[r2SCAN+rVV10] Sc-substituted Pbca HfO₂ (antipolar orthorhombic), Sc/(all cations) = 6.25%, compensating O vacancy site fraction = 1.56%, polar-phase (111) in-plane lattice, ε_∥ = -3%, this phase in its lowest-energy epitaxial orientation, single quasirandom Hf₃₀Sc₂O₆₃ supercell: effective CN of Sc = 6.3, mean bond distance of Sc to its bonded neighbours = 2.113 angstrom, effective CN of Hf = 6.7, mean bond distance of Hf to its bonded neighbours = 2.109 angstrom, effective CN of O = 3.4, mean bond distance of O to its bonded neighbours = 2.109 angstrom